Relaxed structures from a DFT study of the aqueous cleavage of the Y-O bond of YF2(H2O)-OY(OH)2(H2O) (a cluster model of Y2O3) by HF with H3O⁺; 3 further explicit waters, its parts already together

They can include metastable forms and fragments. Learned potentials proposed many of the starting structures.

An intermediate (3 F, 16 H, 9 O and 2 Y atoms, charge +1, singlet), relaxed in B3LYP-D4 in a continuum of water:
30
pbc="F F F"
O 1.977 -3.873 -1.836
Y -0.599 1.022 0.519
O -0.037 2.682 2.221
O -2.199 -0.718 0.071
O -0.145 0.326 -1.582
Y 0.895 -1.694 -1.789
O 1.75 1.438 0.169
F 2.66 -0.523 -1.272
F 1.06 -1.838 -3.893
F -1.136 -2.469 -1.549
O 1.051 -2.332 0.54
O 0.113 -0.431 2.011
O -2.692 1.703 1.492
O -0.878 3.163 -0.609
H 2.489 -4.167 -2.606
H 0.438 3.475 1.924
H -2.633 -1.157 0.818
H -1.856 -1.44 -0.526
H 2.18 0.716 -0.37
H 2.283 1.529 0.973
H 2.456 -4.201 -1.058
H 0.689 -1.609 1.171
H 0.59 -3.149 0.78
H -2.787 2.603 1.841
H 0.78 -0.166 2.659
H 0.466 2.35 2.981
H -3.521 1.506 1.028
H -0.941 0.359 -2.135
H -0.816 3.164 -1.578
H -1.635 3.729 -0.392

The products' complex (3 F, 16 H, 9 O and 2 Y atoms, charge +1, singlet), relaxed in B3LYP-D4 in a continuum of water:
30
pbc="F F F"
O 1.457 0.165 -0.956
Y -0.501 -0.592 -1.681
O -1.919 0.767 -0.345
O 2.336 1.658 3.537
O -0.576 -2.258 -0.031
Y 0.431 0.427 2.679
O 1.004 1.965 0.889
F -1.491 1.244 2.154
F 0.047 0.43 4.751
F -0.428 -1.539 2.423
O 2.167 -0.679 1.415
O 0.131 -1.804 -3.296
O -2.757 -1.233 -2.378
O -0.767 1.302 -3.133
H -0.059 -3.069 -0.151
H -1.791 0.964 0.626
H 3.096 1.814 2.953
H 2.711 1.413 4.398
H 1.181 1.4 0.071
H 0.301 2.584 0.644
H 1.987 -0.472 0.44
H 2.174 -1.645 1.49
H 2.179 0.346 -1.574
H -0.516 -2.017 0.941
H -0.185 -2.308 -4.055
H -2.868 0.841 -0.523
H -2.872 -2.052 -2.885
H -3.493 -1.21 -1.746
H -0.786 2.191 -2.742
H -0.193 1.369 -3.913

The products' complex (3 F, 16 H, 9 O and 2 Y atoms, charge +1, singlet), relaxed in B3LYP-D4 in a continuum of water:
30
pbc="F F F"
O 0.551 1.951 1.35
Y 1.939 1.17 -0.382
O -3.172 -3.023 -0.143
O 3.481 -0.014 -1.792
O 2.755 2.995 -1.034
Y -2.463 -0.98 0.947
O 3.599 1.092 1.395
F -1.813 0.979 1.547
F -3.598 -1.636 2.602
F -0.558 -1.834 1.462
O -4.54 -0.003 0.148
O 0.183 0.939 -1.677
O -1.813 -0.559 -1.273
O 1.645 -1.071 0.381
H 0.914 2.053 2.243
H -3.412 -3.793 0.397
H 3.864 0.44 -2.56
H 3.26 -0.91 -2.095
H 3.808 0.255 1.84
H 4.445 1.557 1.295
H -0.374 1.582 1.453
H -4.512 0.629 -0.589
H -5.178 0.362 0.783
H 3.317 3.733 -1.289
H -0.04 1.608 -2.339
H -2.663 -3.374 -0.891
H -0.991 0.051 -1.466
H -1.806 -1.266 -1.935
H 0.802 -1.381 0.82
H 2.372 -1.551 0.803

The reactants' complex (3 F, 16 H, 9 O and 2 Y atoms, charge +1, singlet), relaxed in B3LYP-D4 in a continuum of water:
30
pbc="F F F"
O -3.016 0.749 2.14
Y -0.941 0.016 1.177
O 0.085 -2.769 -1.293
O -1.727 1.117 -0.75
O 1.044 -0.241 0.21
Y 1.141 -0.775 -2.016
O -0.08 2.235 1.614
F 2.132 -1.033 -3.868
F -0.853 -0.37 -2.721
F 0.021 3.049 -0.812
O 1.603 1.544 -2.113
O -1.533 -1.976 0.548
O 3.176 -1.842 -1.245
O -0.317 -0.373 3.438
H -3.59 1.362 1.653
H -0.591 -2.532 -0.556
H -1.525 0.56 -1.547
H -1.157 1.929 -0.864
H -0.598 2.841 2.165
H 0.017 2.678 0.716
H -3.084 1.004 3.074
H 1.76 1.945 -2.982
H 0.994 2.175 -1.607
H 3.221 -2.195 -0.342
H -2.405 -2.392 0.552
H 0.668 -3.446 -0.917
H 3.663 -2.471 -1.801
H 1.735 0.366 0.513
H -0.263 -1.273 3.798
H 0.419 0.12 3.835
